Computed values

Q: What does r2SCAN meta-GGA give for Ca2AgZn3 (Cm)?
A: The permittivity at 633 nm (ε1) is -12 and the permittivity at 633 nm (ε2) is 17.

Q: What does r2SCAN meta-GGA give for monoclinic Mg4In7Bi (C2/m)?
A: The permittivity at 633 nm (ε1) is -35 and the permittivity at 633 nm (ε2) is 24.

Q: What does r2SCAN+rVV10 give for Y2SnP (R-3m)?
A: The permittivity at 633 nm (ε1) is 0.76 and the permittivity at 633 nm (ε2) is 11.

Task: estimate the r2SCAN+rVV10 result for Y5Sb4Se (I4/mmm).
Answer: permittivity at 633 nm (ε1) 9.2 and permittivity at 633 nm (ε2) 11

Q: What does r2SCAN meta-GGA give for rhombohedral Sc4Ru2CuSn (R-3m)?
A: The permittivity at 633 nm (ε1) is 3.6 and the permittivity at 633 nm (ε2) is 13.

Task: estimate the r2SCAN meta-GGA result for EuYIn2 (P4/mmm).
Answer: permittivity at 633 nm (ε1) 1.3 and permittivity at 633 nm (ε2) 25

Task: estimate the r2SCAN meta-GGA result for Hf2TaNi9 (P4/mmm).
Answer: permittivity at 633 nm (ε1) 23 and permittivity at 633 nm (ε2) 40

Task: estimate the r2SCAN meta-GGA result for hexagonal Au2ZnGa2 (P6_3/mmc).
Answer: permittivity at 633 nm (ε1) -9.8 and permittivity at 633 nm (ε2) 18

Task: estimate the r2SCAN meta-GGA result for tetragonal SrMgAu2Si (I-4m2).
Answer: permittivity at 633 nm (ε1) -5.0 and permittivity at 633 nm (ε2) 23

Q: What does r2SCAN+rVV10 give for rhombohedral CsUSe2 (R-3m)?
A: The permittivity at 633 nm (ε1) is 3.9 and the permittivity at 633 nm (ε2) is 0.97.

Q: What does r2SCAN meta-GGA give for LaCuZn2Al (Imm2)?
A: The permittivity at 633 nm (ε1) is -1.5 and the permittivity at 633 nm (ε2) is 16.

Task: estimate the r2SCAN meta-GGA result for tetragonal LaRh5SnP2 (P4/mmm).
Answer: permittivity at 633 nm (ε1) 4.2 and permittivity at 633 nm (ε2) 17

Task: estimate the r2SCAN meta-GGA result for tetragonal Pd3Ag (I4/mmm).
Answer: permittivity at 633 nm (ε1) -11 and permittivity at 633 nm (ε2) 19

Task: estimate the r2SCAN meta-GGA result for Ba2Au4Ge3Sb (P-4m2).
Answer: permittivity at 633 nm (ε1) -1.7 and permittivity at 633 nm (ε2) 12

Task: estimate the r2SCAN+rVV10 result for rhombohedral Ca2RuGa (R3m).
Answer: permittivity at 633 nm (ε1) -7.3 and permittivity at 633 nm (ε2) 18

Task: estimate the r2SCAN meta-GGA result for cubic ScZrFe4 (F-43m).
Answer: permittivity at 633 nm (ε1) -3.5 and permittivity at 633 nm (ε2) 30

Q: What does r2SCAN meta-GGA give for tetragonal CaFeCoC2 (I-4m2)?
A: The permittivity at 633 nm (ε1) is 4.5 and the permittivity at 633 nm (ε2) is 15.

Task: estimate the r2SCAN meta-GGA result for Cu2AuSi (Pmm2).
Answer: permittivity at 633 nm (ε1) -16 and permittivity at 633 nm (ε2) 15

Task: estimate the r2SCAN meta-GGA result for orthorhombic Pt5Zn2Al (Pbam).
Answer: permittivity at 633 nm (ε1) -12 and permittivity at 633 nm (ε2) 26

Task: estimate the r2SCAN meta-GGA result for BaCu3Si2 (C2/m).
Answer: permittivity at 633 nm (ε1) -2.2 and permittivity at 633 nm (ε2) 14

Task: estimate the r2SCAN meta-GGA result for orthorhombic MgNiGe (Pnma).
Answer: permittivity at 633 nm (ε1) -6.1 and permittivity at 633 nm (ε2) 15

Task: estimate the r2SCAN meta-GGA result for orthorhombic NiPdB (Fdd2).
Answer: permittivity at 633 nm (ε1) -2.0 and permittivity at 633 nm (ε2) 18

Task: estimate the r2SCAN meta-GGA result for orthorhombic Mo5SiP2 (Immm).
Answer: permittivity at 633 nm (ε1) 7.1 and permittivity at 633 nm (ε2) 23

Q: What does r2SCAN+rVV10 give for monoclinic PdIr3Se8 (C2/m)?
A: The permittivity at 633 nm (ε1) is 0.94 and the permittivity at 633 nm (ε2) is 12.

Task: estimate the r2SCAN meta-GGA result for orthorhombic MgZnGe (Pnma).
Answer: permittivity at 633 nm (ε1) 27 and permittivity at 633 nm (ε2) 31

Task: estimate the r2SCAN+rVV10 result for monoclinic La6As3P2Se (C2/m).
Answer: permittivity at 633 nm (ε1) 9.1 and permittivity at 633 nm (ε2) 7.3

Q: What does r2SCAN meta-GGA give for tetragonal CaRuAl4Si2 (P4/mmm)?
A: The permittivity at 633 nm (ε1) is 2.8 and the permittivity at 633 nm (ε2) is 19.

Q: What does r2SCAN meta-GGA give for orthorhombic CuMnS2 (Pmma)?
A: The permittivity at 633 nm (ε1) is 2.6 and the permittivity at 633 nm (ε2) is 5.8.

Task: estimate the r2SCAN meta-GGA result for orthorhombic Pd5Cu2Al (Pbam).
Answer: permittivity at 633 nm (ε1) -8.2 and permittivity at 633 nm (ε2) 17

Task: estimate the r2SCAN meta-GGA result for hexagonal La3RhIn3Si2 (P-62m).
Answer: permittivity at 633 nm (ε1) 7.0 and permittivity at 633 nm (ε2) 27

Q: What does r2SCAN meta-GGA give for tetragonal NiAuZn (I4mm)?
A: The permittivity at 633 nm (ε1) is -7.0 and the permittivity at 633 nm (ε2) is 13.

Q: What does r2SCAN meta-GGA give for orthorhombic BaHf2N3 (Immm)?
A: The permittivity at 633 nm (ε1) is 3.1 and the permittivity at 633 nm (ε2) is 3.9.